{"compound": "monoclinic CsTl₃Te₂O₆", "space_group": "P2₁", "method": "r2SCAN+rVV10", "pressure derivative of the average refractive index (dn/dP) [10⁻³ per GPa]": 63.00, "highest photoelastic stress coefficient [per TPa]": 35.9, "maximum acousto-optical figure of merit n⁶p²/(ρv³) for longitudinal sound waves [10⁻¹⁵ s³/kg]": 196.8, "maximum Brillouin figure of merit n⁷p²/(ρv) [10⁻⁹ m² s/kg]": 832.4}
{"compound": "monoclinic CaCH", "space_group": "C2/m", "method": "r2SCAN+rVV10", "pressure derivative of the average refractive index (dn/dP) [10⁻³ per GPa]": 9.88, "maximum acousto-optical figure of merit n⁶p²/(ρv³) for longitudinal sound waves [10⁻¹⁵ s³/kg]": 3.50, "maximum Brillouin figure of merit n⁷p²/(ρv) [10⁻⁹ m² s/kg]": 538}
{"compound": "monoclinic titanium nitride fluoride", "space_group": "P2₁/c", "method": "DFT-r2SCAN", "pressure derivative of the average refractive index (dn/dP) [10⁻³ per GPa]": 0.02, "highest photoelastic stress coefficient [per TPa]": 26.76, "maximum acousto-optical figure of merit n⁶p²/(ρv³) for longitudinal sound waves [10⁻¹⁵ s³/kg]": 12.41, "maximum Brillouin figure of merit n⁷p²/(ρv) [10⁻⁹ m² s/kg]": 2930}
{"compound": "orthorhombic caesium metavanadate", "space_group": "Pbcm", "method": "r2SCAN+rVV10", "pressure derivative of the average refractive index (dn/dP) [10⁻³ per GPa]": 24.33, "highest photoelastic stress coefficient [per TPa]": 8.86, "maximum acousto-optical figure of merit n⁶p²/(ρv³) for longitudinal sound waves [10⁻¹⁵ s³/kg]": 31.5, "maximum Brillouin figure of merit n⁷p²/(ρv) [10⁻⁹ m² s/kg]": 440.3}
{"compound": "triclinic NaLiN₆", "space_group": "P-1", "method": "r2SCAN+rVV10", "pressure derivative of the average refractive index (dn/dP) [10⁻³ per GPa]": 15.05, "maximum acousto-optical figure of merit n⁶p²/(ρv³) for longitudinal sound waves [10⁻¹⁵ s³/kg]": 16.44, "maximum Brillouin figure of merit n⁷p²/(ρv) [10⁻⁹ m² s/kg]": 1674.9}
{"compound": "CsCl3", "space_group": "R-3m", "method": "r2SCAN+rVV10", "pressure derivative of the average refractive index (dn/dP) [10⁻³ per GPa]": 50.52, "highest photoelastic stress coefficient [per TPa]": 75.6, "maximum acousto-optical figure of merit n⁶p²/(ρv³) for longitudinal sound waves [10⁻¹⁵ s³/kg]": 132.7, "maximum Brillouin figure of merit n⁷p²/(ρv) [10⁻⁹ m² s/kg]": 1373.4}
{"compound": "cubic Ca₃AsBr₃", "space_group": "Pm-3m", "method": "r2SCAN+rVV10", "pressure derivative of the average refractive index (dn/dP) [10⁻³ per GPa]": 14.95, "highest photoelastic stress coefficient [per TPa]": 15.79, "maximum acousto-optical figure of merit n⁶p²/(ρv³) for longitudinal sound waves [10⁻¹⁵ s³/kg]": 10.54, "maximum Brillouin figure of merit n⁷p²/(ρv) [10⁻⁹ m² s/kg]": 466}
{"compound": "rhombohedral rubidium hydrogen selenide", "space_group": "R3m", "method": "r2SCAN+rVV10", "pressure derivative of the average refractive index (dn/dP) [10⁻³ per GPa]": 41.87, "maximum acousto-optical figure of merit n⁶p²/(ρv³) for longitudinal sound waves [10⁻¹⁵ s³/kg]": 46.01, "maximum Brillouin figure of merit n⁷p²/(ρv) [10⁻⁹ m² s/kg]": 329.2}
{"compound": "orthorhombic GaTeCl", "space_group": "Pnnm", "method": "r2SCAN+rVV10", "pressure derivative of the average refractive index (dn/dP) [10⁻³ per GPa]": 59.54, "highest photoelastic stress coefficient [per TPa]": 32.8, "maximum acousto-optical figure of merit n⁶p²/(ρv³) for longitudinal sound waves [10⁻¹⁵ s³/kg]": 264.69, "maximum Brillouin figure of merit n⁷p²/(ρv) [10⁻⁹ m² s/kg]": 1800}
{"compound": "rhombohedral Ti₈CaBa₇O₂₄", "space_group": "R3m", "method": "r2SCAN+rVV10", "pressure derivative of the average refractive index (dn/dP) [10⁻³ per GPa]": 12.82, "maximum acousto-optical figure of merit n⁶p²/(ρv³) for longitudinal sound waves [10⁻¹⁵ s³/kg]": 35.99, "maximum Brillouin figure of merit n⁷p²/(ρv) [10⁻⁹ m² s/kg]": 1235}
{"compound": "monoclinic As₄OS₄", "space_group": "C2/c", "method": "r2SCAN+rVV10", "pressure derivative of the average refractive index (dn/dP) [10⁻³ per GPa]": 107.36, "highest photoelastic stress coefficient [per TPa]": 68.39, "maximum acousto-optical figure of merit n⁶p²/(ρv³) for longitudinal sound waves [10⁻¹⁵ s³/kg]": 487.2, "maximum Brillouin figure of merit n⁷p²/(ρv) [10⁻⁹ m² s/kg]": 4134.9}
{"compound": "trigonal Tl₃BH₄Br₂", "space_group": "P3m1", "method": "DFT-r2SCAN", "pressure derivative of the average refractive index (dn/dP) [10⁻³ per GPa]": 54.06, "highest photoelastic stress coefficient [per TPa]": 131.17, "maximum acousto-optical figure of merit n⁶p²/(ρv³) for longitudinal sound waves [10⁻¹⁵ s³/kg]": 201.26, "maximum Brillouin figure of merit n⁷p²/(ρv) [10⁻⁹ m² s/kg]": 1844.9}
{"compound": "rock salt calcium telluride", "method": "r2SCAN+rVV10", "pressure derivative of the average refractive index (dn/dP) [10⁻³ per GPa]": 15.32, "highest photoelastic stress coefficient [per TPa]": 9.59, "maximum acousto-optical figure of merit n⁶p²/(ρv³) for longitudinal sound waves [10⁻¹⁵ s³/kg]": 10.5, "maximum Brillouin figure of merit n⁷p²/(ρv) [10⁻⁹ m² s/kg]": 446.3}
{"compound": "monoclinic Sn₂LuRbO₆", "space_group": "C2/m", "method": "r2SCAN+rVV10", "pressure derivative of the average refractive index (dn/dP) [10⁻³ per GPa]": 4.06, "highest photoelastic stress coefficient [per TPa]": 8.4, "maximum acousto-optical figure of merit n⁶p²/(ρv³) for longitudinal sound waves [10⁻¹⁵ s³/kg]": 2.99, "maximum Brillouin figure of merit n⁷p²/(ρv) [10⁻⁹ m² s/kg]": 68.4}
{"compound": "Cs4TeS5", "space_group": "Cm", "method": "r2SCAN+rVV10", "pressure derivative of the average refractive index (dn/dP) [10⁻³ per GPa]": 74.74, "highest photoelastic stress coefficient [per TPa]": 49.38, "maximum acousto-optical figure of merit n⁶p²/(ρv³) for longitudinal sound waves [10⁻¹⁵ s³/kg]": 149.5, "maximum Brillouin figure of merit n⁷p²/(ρv) [10⁻⁹ m² s/kg]": 2104.9}
{"compound": "cubic Zn₄TeBr₆", "space_group": "F-43m", "method": "DFT-r2SCAN", "pressure derivative of the average refractive index (dn/dP) [10⁻³ per GPa]": 26.47, "highest photoelastic stress coefficient [per TPa]": 39.87, "maximum acousto-optical figure of merit n⁶p²/(ρv³) for longitudinal sound waves [10⁻¹⁵ s³/kg]": 23.06, "maximum Brillouin figure of merit n⁷p²/(ρv) [10⁻⁹ m² s/kg]": 281.1}
{"compound": "rhombohedral Ba₂SbI", "space_group": "R-3m", "method": "r2SCAN+rVV10", "pressure derivative of the average refractive index (dn/dP) [10⁻³ per GPa]": 58.06, "highest photoelastic stress coefficient [per TPa]": 17.88, "maximum acousto-optical figure of merit n⁶p²/(ρv³) for longitudinal sound waves [10⁻¹⁵ s³/kg]": 164.4}
{"compound": "monoclinic LiBrCl₂", "space_group": "C2/m", "method": "r2SCAN+rVV10", "pressure derivative of the average refractive index (dn/dP) [10⁻³ per GPa]": 42.88, "maximum acousto-optical figure of merit n⁶p²/(ρv³) for longitudinal sound waves [10⁻¹⁵ s³/kg]": 137.64, "maximum Brillouin figure of merit n⁷p²/(ρv) [10⁻⁹ m² s/kg]": 7237.6}